Calculated properties

fluorinated monoclinic HfO2(001), with 7.6 bridging F per nm², after adsorbing 1.9 HF per nm², 1.05 nm² cell / HSE06//r²SCAN+rVV10 (remark: the starting surface has a lower form) / ΔE<sub>vac</sub> vs. the unmodified surface (referenced to the potential deep in the slab) 0.20 eV
hydroxylated α-cristobalite SiO<sub>2</sub>(101) (single silanols, 4.9 OH/nm²), band of the Si-O stretch of O bonded to Hf and Si (mixed with the Hf-O stretch of O bonded to Hf and Si; one mode per cell) at the reacting site before the step O-HfCl3* + MeNH2 → O-HfCl2(NHMe)* + HCl (earlier: HfCl4 binds at O-H and loses Cl as HCl), 1.6 nm² cell / DFT (PBEsol) / average bond length for the stretching mode 1.629 Å